First-principles data

At the HSE06 level, Ta2CrGe3C6 (P3m1) shows a net magnetization of 0.23 Bohr magnetons per atom. According to WC, AlSb (R-3m) (at 6 GPa) has a near-Fermi-level density of states (DOS, window half-width ≈ 0.2 eV) of 0.500 states/eV per atom and a mean carrier speed at the Fermi energy of 14.19 10⁵ m/s. At the WC level, GaAg3 (P63/mmc) shows a near-Fermi-level density of states (DOS, window half-width ≈ 0.2 eV) of 0.298 states/eV per atom. According to PBEsol, Ba3Sc4O9 (R-3) (-3% biaxial strain in the (0001) plane, other dimensions held) has a mean NN distance of 2.147 angstrom, a smallest first-neighbour distance of scandium of 2.017 angstrom and a distance from scandium to the furthest atom in its first coordination sphere of 2.181 angstrom. At the PET-MAD-S 1.6 (machine-learned potential) level, wolframite-type scandium tantalate (-1.2% uniaxial strain along [010]) shows an atomic volume of 11.6 Å3/atom. At the optB88-vdW level, C13H16Ru (P-1) (at 2 GPa) shows a theoretical min. direct gap of 3.068 eV. According to PBEsol, Al5Pt4Mn (P4/mmm) has a frequency of the lowest Γ-point optical mode (negative values denote imaginary frequencies) of 41.89 1/cm. At the MACE-MPA-0 (machine-learned potential) level, Ca4ZnO5 (I4) (+1% biaxial strain in the (001) plane) shows an atomic volume of 13.6 Å3/atom. At the BEEF-vdW level, AuCuIn2Pb4 (P3m1) shows an atomic volume of 29.4 Å3/atom. According to AM05, KLaRu2O6 (P4/mmm) has a near-Fermi-level density of states (DOS, window half-width ≈ 0.2 eV) of 0.689 states/eV per atom and a spin polarisation near the Fermi level of 3.24 %. At the AM05 level, V2Al (I4/mcm) shows a near-Fermi-level density of states (DOS, window half-width ≈ 0.2 eV) of 1.137 states/eV per atom and a highest spin magnetic moment among all atomic sites of 0.000 μB. According to r2SCAN, MoAu3Ni (C2/c) has a mean distance d_avg of the 12 nearest atoms from the Au site of 2.825 angstrom. At the r2SCAN+D3(BJ) level, boron bromide (BBr3) (P63/m) (at 8 GPa) shows a compression modulus of 50 GPa. According to SCAN+rVV10, MgHfTiO5 (Cmc21) (+2.4% biaxial strain in the (001) plane, other dimensions held) has a theoretical energy band gap of 3.54 eV. According to HSE06, CdC2N2S2 (C2/c) (remark: doubtful) has an electron band mass of 1.40 m_0. According to optB88-vdW, VCr2Mn3 (P4/mmm) (+3.38% shear strain between [001] and [110]) has a near-Fermi-level density of states (DOS, window half-width ≈ 0.2 eV) of 1.357 states/eV per atom. At the TASK level, SrCu3InS4 (Ama2) shows a hole eff. mass (directional harmonic avg.) of 0.837 m_0. According to rev-vdW-DF2, W4Se5Te3 (P3m1) (+2% biaxial strain in the (0001) plane, other dimensions held) has a ΔE vs. the undeformed cell of 9.445 meV per atom and an average in-plane stress (tensile positive) of 3.557 GPa. At the WC level, CrPd12 (Im-3) (remark: not the ground state) shows a net magnetization of 0.09 Bohr magnetons per atom. At the r2SCAN level, TaNb6WC4 (P3m1) (at 4 GPa) shows a near-Fermi-level density of states (DOS, window half-width ≈ 0.4 eV) of 0.380 states/eV per atom. At the rVV10 level, carbon dioxide (CO2) (P42/mnm) (at 3 GPa) (remark: doubtful: two programs disagree under rVV10) shows a hole eff. mass (directional harmonic avg.) of 2.247 m_0. At the SevenNet-0 (machine-learned potential) level, AuPF6 (Fm-3m) shows an atomic volume of 18.4 Å3/atom. According to vdW-DF-cx, C4Cl3CoO4Si (R3) (+1.5% uniaxial strain along [11-20]) (remark: doubtful) has an electron band mass of 8.00 m_0. According to HSE06, V3Mo3Si2 (R32) (+1.8% shear strain between [1-100] and [0001]) has a theoretical energy band gap of 0.00 eV.